First-principles data

With PBEsol ΔSCF on r²SCAN+rVV10 geometries, we obtain for a surface Ti atom (bonded to 5 N, and to Cl of the adsorbate; level with the adsorbate-free surface's top heavy atom; one of 4 alike) beside intact adsorbed MoCl5 on clean TiN(100) surface (adsorbed at a surface density of 0.86 × 10¹⁴ per cm²) (remark: its lab check passed, but had no case like this; may be in another magnetic state) a core-level Ti 2p3/2 binding-energy shift (relative to the substrate's own line) of 0.08 eV.